With r2SCAN+rVV10//rev-vdW-DF2, we obtain for RuCl₂(CO)₃ adsorbed on Ru/Si-terminated CsCl-type RuSi(110) (remark: the same calculation in rev-vdW-DF2 missed its lab check) an adsorption energy (negative if bound) of -3.37 eV and a formation energy (against Ru(s), CH4(g), H2O(g), HCl(g) and H2(g)) of 3.41 eV.
Calculations on Cl⁺ fragment ion production via e⁻ + NbCl₅ → NbCl₄ + Cl⁺ + 2e⁻ in the gas phase with PBE0-D3(BJ)//ωB97X-D3(BJ) (remark: not checked against measurements) yield a thermochemical threshold energy at 0 K of 15.86 eV.
With RPBE//r2SCAN+rVV10, we obtain for the reaction Al* + 3 F* + 3 HI(g) → Al vacancy + AlI3(g) + 3 HF(g) at a top Al atom (originally bonded to 3 O and 3 F) on fluorinated α-Al₂O₃ (0001) surface with an F coverage of 15.3 nm⁻² (surface area of 1.37 nm² per cell) (remark: r2SCAN+rVV10 missed its lab check on which materials etch) an overall reaction energy per atom removed of 3.27 eV.
Calculations on the reaction [C2H2N3]* + Ru(tmm)(CO)3 → [C2H2N3]Ru(tmm)(CO)2* + CO (Ru(tmm)(CO)3 = tricarbonyl(trimethylenemethane)ruthenium) at a full inhibitor layer of 1,2,4-triazole (bound by triazole + OH* → C2H2N3* + H2O; 3.4 per nm²), less one molecule per cell, on a-SiO₂ with an OH site density of 4.1 sites/nm² (1.45 nm² surface unit cell, gas-phase pressure of 10 Pa) with transition-state theory on optB88-vdW//r2SCAN+rVV10 (remark: not checked against measurements; one patch of a glass that a learned potential made; the slab has a lower form; with estimated vibrations) yield a log10 of the rate constant of desorption of the gaseous product in s⁻¹ (250 °C) of 12.5.
Calculations on an In atom (neighbours O at 2.06, 2.08, 2.14, 2.19 and 2.23 Å; nearest metal Zn at 3.06 Å; 5.03 Å from the defect) at interstitial H (charge 0; as H on metal; nearest metals Zn at 1.7 Å, Zn at 1.7 Å, Zn at 2.6 Å, Zn at 2.7 Å and Zn at 3.0 Å) in amorphous InGaZnO₄ quenched at 270 K/ps with LAK on r2SCAN geometries (remark: a learned potential made the glass; this form is never the stable one in HSE06) yield a net s spin on the atom (in its PAW sphere) of -0.001 electrons, a net p spin on the atom (in its PAW sphere) of 0.000 electrons and a net d spin on the atom (in its PAW sphere) of 0.001 electrons.
Calculations on the C–vacancy pair in diamond cubic Si (charge +1, C3v symmetry, atom: the defect's C, with 3 Si as neighbours) with r2SCAN yield an on-site force constant (stiffest axis, with all other atoms held) of 19.0 eV/Å², an on-site force constant (middle axis, with all other atoms held) of 18.9 eV/Å² and an on-site force constant (softest axis, with all other atoms held) of 5.73 eV/Å².
With scalar-relativistic r2SCAN, we obtain for an isolated pair of neutral Tc and Sb atoms (lowest electronic state found) a highest occupied orbital energy (1.4 Å apart) of -3.80 eV, a highest occupied orbital energy (1.5 Å apart) of -4.08 eV, a highest occupied orbital energy (1.6 Å apart) of -4.09 eV, a highest occupied orbital energy (1.8 Å apart) of -3.96 eV, a highest occupied orbital energy (2 Å apart) of -3.94 eV and a highest occupied orbital energy (2.2 Å apart) of -4.05 eV.
Calculations on hexagonal intermetallic LuRe₂ (P6₃/mmc) (cell and coordinates from the r²SCAN meta-GGA) with LAK + Boltzmann transport with a constant relaxation time (remark: the same calculation in r2SCAN missed its lab check on Hall coefficients for a constant mean free path; the mean Hall coefficient's sign depends on the scattering that is assumed) yield an ordinary weak-field Hall coefficient at 295 K (negative if electron-like) (field along a) of -0.621 ×10⁻¹⁰ m³/C, an ordinary weak-field Hall coefficient at 295 K (negative if electron-like) (field along c) of 5.80 ×10⁻¹⁰ m³/C and an ordinary weak-field Hall coefficient at 295 K (negative if electron-like) (averaged over directions) of 1.52 ×10⁻¹⁰ m³/C.
Calculations on the elementary step MoBr₄* + * → MoBr₃* + Br* on tetragonal MoSi₂(112) with Si termination with rev-vdW-DF2 (remark: it probably has a faster way to split) yield a Mo-Br distance in the transition state (breaking bond) of 3.20 Å, a magnitude of the transition state's imaginary frequency (rigid slab) of 44 cm-1, a net Bader charge on the adsorbate in the transition state of -1.16 e and a zero-point correction to the forward barrier of -0.01 eV.
With ωB97M-V//ωB97X-D3(BJ), we obtain for gaseous Ru(N2) (name: (dinitrogen)ruthenium) a ground-state spin multiplicity of 3.
With HSE06 + Boltzmann transport with a constant mean free path, we obtain for pyrite-type CuS₂ (cell and coordinates from the r²SCAN meta-GGA) (remark: the same calculation in r2SCAN missed its lab check) an apparent carrier density from the size of the mean Hall coefficient at 295 K of 3.21 ×10²² cm⁻³ and a Hall mobility at 295 K per nm of mean free path of 1.51 cm²/(V s).
With rev-vdW-DF2, we obtain for Ru(CH3CH)Cp(CO)2 adsorbed on Ru(10-15) (remark: some starts fell apart, so it may be short-lived) a net Bader charge on the adsorbate of -1.17 e, a work function change on adsorption (one adsorbate per 1.69 nm²) of -0.37 eV and a highest harmonic wavenumber of the adsorbate of 3124 cm-1.
Calculations on the reaction [C5H14NSi]* + MoCp2H2 → H* + [C5H14NSi]MoH(C5H5)2* (MoCp2H2 = bis(cyclopentadienyl)dihydridomolybdenum) at a full inhibitor layer of (dimethylamino)trimethylsilane (bound by SiMe3(NMe2) → SiC5H14N* + ½ H2; 2.0 per nm²) on bare W(110) (1.48 nm² cell) with optB88-vdW//r2SCAN+rVV10 (remark: not checked against measurements; a structure isn't fully relaxed; from a constrained structure, not a true saddle) yield a transition-state energy (relative to the separated reactants) of 3.60 eV and an activation barrier (from the adsorbed state) of 4.38 eV.
With PBEsol, we obtain for wurtzite AlN doped with 41.7% Sc on the cation sites ((0001) growth plane, -2% biaxial strain, disorder represented by a single quasi-random Al₂₈Sc₂₀N₄₈ supercell) (remark: the same calculation in r2SCAN+rVV10 missed its lab check) an electromechanical coupling kt² of 16.7 %.
With r2SCAN-D4//ωB97X-D3(BJ), we obtain for the gas-phase ion-pair formation e⁻ + SeMeCl → SeMe⁺ + Cl⁻ + e⁻ (remark: not checked against measurements) a thermochemical threshold energy at 0 K of 7.88 eV.
Calculations on HCN(ads) → CN(ads) + H(ads) on the Rh(111) surface with RPBE//rev-vdW-DF2 (remark: not checked against measurements) yield a reaction energy (each species adsorbed separately) of 0.04 eV.
With HSE06 ΔSCF on r2SCAN+rVV10 geometries, we obtain for a C atom (in C8H13HfO; bonded to H, 2 C and Hf; one of 4 alike) of the adsorbed product of the step O-H* + Hf(MeCp)2Me(OMe) → O-Hf(MeCp)Me(OMe)* + MeCpH on hydroxylated m-HfO₂(1̄11) slab with 2.3 singly coordinated and 2.3 bridge-bonded OH groups per nm² of surface (at a coverage of 0.76/nm²) (remark: its lab check passed, but had no case like this; the product may have lower forms) a core-level C 1s binding energy (from the vacuum level of the adsorbate-free surface, calibrated to one measured line) of 289.66 eV.
Calculations on SiGe (F-43m) with N on 6.25% of the Ge sites (1.5×10²¹ cm⁻³) (ordered alloy, periodic array of neutral dopants, at the undoped r2SCAN lattice, site symmetry 3m, no spin-orbit coupling) with TASK on r2SCAN geometries (remark: not checked against measurements; another form is close in energy, and other methods may prefer it) yield a magnetic moment per dopant of 1 μB, a magnetic moment on N of 0.06 μB and a magnetic moment on N's neighbors of 0.29 μB.
Calculations on an O atom (bonded to 2 Ga and 2 Zn; 3.98 Å from the defect) at an O vacancy holding two H (charge +2; as one H on metal and a hydroxyl; the missing O was bonded to 1 In, 1 Ga and 2 Zn; nearest metals Ga at 1.7 Å, Zn at 2.1 Å, Zn at 2.3 Å, In at 2.8 Å and Ga at 3.5 Å) in amorphous In-Ga-Zn oxide (In:Ga:Zn = 1:3:2) with r2SCAN (remark: not checked against measurements; a learned potential made the glass; without the cell's charged background, about 0.2 eV higher per unit of positive charge; with the core hole its sign may differ) yield an initial-state O 1s binding-energy shift (relative to its element's mean in the defect-free film) of 0.20 eV and an initial-state O 1s binding-energy shift (relative to the same atom without the defect) of 0.28 eV.
Calculations on the gas-phase dissociative electron attachment e⁻ + ZnH(iPr) → ZnH⁻ + iPr with B2GP-PLYP-D3(BJ)//ωB97X-D3(BJ) (remark: not checked against measurements) yield a thermochemical threshold energy at 0 K of 1.90 eV.
With PBE0-D3(BJ)/SMD//B3LYP-D4, we obtain for the aqueous cleavage of the Si-O bond of SiF3-OB(OH)3⁻ (a cluster model of borosilicate glass) by water (model with 3 extra explicit waters, reacting associatively in pure water) (remark: this method missed its lab check; the change with temperature is unreliable; rough, as its top isn't a saddle) a log10 of the Eyring rate per bond in s⁻¹ (80 °C, in pure water) of 7.3 and a log10 of the Eyring rate per bond in s⁻¹ (160 °C, in pure water) of 6.7.
Calculations on random substitution of silicon by titanium in orthorhombic titanium silicide TiSi₂ (Fddd) (concentration 18% on the silicon sublattice, 11.9 per 100 sites overall, frozen ions, orientationally averaged) with PBEsol + Kubo-Greenwood (remark: not checked against measurements; a cell changed shape, which a film might not allow) yield a residual resistivity of 167 μΩ cm and a residual resistivity per defect concentration of 14 μΩ cm per % of sites.
Calculations on a substitutional Zr impurity at the Al site in cubic aluminum antimonide AlSb (F4̄3m) (under the most favourable growth conditions for the dopant, Δμ_Zr = -1.57 eV and Δμ_Al = -0.27 eV relative to the elemental phases) with r2SCAN+rVV10 with HSE06 band edges (remark: not checked against measurements) yield a formation energy with Fermi level at valence band top (charge +1) of 1.64 eV, a formation energy with Fermi level at valence band top (charge 0) of 2.59 eV, a formation energy with Fermi level at valence band top (charge -1) of 3.89 eV, a formation energy with Fermi level at valence band top (charge -2) of 5.71 eV, a formation energy with Fermi level at valence band top (charge -3) of 8.07 eV and a formation energy with Fermi level in mid gap of 2.52 eV.
Calculations on bis(tert-butylimido)bis(dimethylamido)molybdenum adsorbed on a full inhibitor layer of trimethoxy(propyl)silane (bound by Si(nPr)(OMe)3 → SiC5H13O2* + CH2O* + ½ H2; 2.0 per nm²) on clean molybdenum (110) surface (A = 1.54 nm² per cell) with optB88-vdW//r2SCAN+rVV10 (remark: not checked against measurements) yield a molecular adsorption energy (negative if bound) of -1.16 eV.
Calculations on one He atom in Ta₂O₅ with an amorphous structure (deepest energy well in a single cell, centered 2.62 Å from the closest atom of the undisturbed matrix, with a closest contact of 2.65 Å between He and O) with rev-vdW-DF2 on r2SCAN+rVV10 geometries (remark: not checked against measurements; a learned potential made the glass) yield a solution energy (from the free gas, negative if bound) of -0.01 eV.
Calculations on the midpoint of the slip by 1/2[1-11] on (110) in a random bcc W0.75Ta0.25 alloy (without segregation) with r2SCAN (remark: not checked against measurements) yield a generalized stacking fault energy of 1848 mJ/m².
With HSE06 ΔSCF on r2SCAN+rVV10 geometries, we obtain for a Br atom (bonded to Ge of the surface) of reacted HBr (split into Br (on Ge) and H (on Ge)) on bare Ge(100) p(2×2) surface with tilted dimers (at a coverage of 0.78/nm²) (remark: not checked against measurements; other products may be lower) a core-level Br 3d5/2 binding-energy shift (relative to Br bonded to H in gaseous HBr) of -3.98 eV.
With r2SCAN with spin–orbit coupling + Boltzmann transport, we obtain for body-centered tetragonal In a phonon-limited resistivity at 673 K (along a) of 23.7 μΩ cm, a phonon-limited resistivity at 673 K (along c) of 25.5 μΩ cm and a phonon-limited resistivity at 673 K (averaged over directions) of 24.2 μΩ cm.
Calculations on the dissociation of adsorbed CH₃C(CH₂)NCCH into adsorbed CH₃C(CH)NCCH and H on the Co/Si-terminated CoSi(100) surface with RPBE//rev-vdW-DF2 (remark: not checked against measurements) yield a reaction energy (each species adsorbed separately) of 0.11 eV.
With scalar-relativistic LDA, we obtain for the isolated neutral Si–Nb diatomic system (zero of energy at infinitely separated atoms, lowest electronic state obtained) (remark: not checked against measurements) an interaction energy (1.8 Å apart) of -1.310 eV and an interaction energy (2 Å apart) of -3.339 eV.
With a collision-limit estimate on PBE0-D3(BJ) with Lindemann falloff, we obtain for the gas-phase reaction Al(N(CH3)2)2(MeCp) → Al(N(CH3)2)(MeCp) + N(CH3)2 (remark: not checked against measurements) a log10 of an upper bound on the rate constant in s⁻¹ (300 °C, in 100 Pa of N2) of -10.0.
Calculations on N hopping between interstitial positions in rock-salt MgO (path: the lowest for long-range travel, charge +1) with PBEsol (remark: not checked against measurements) yield a migration barrier of 2.21 eV and a migration volume (positive if pressure raises the barrier) of 0.0 Å³.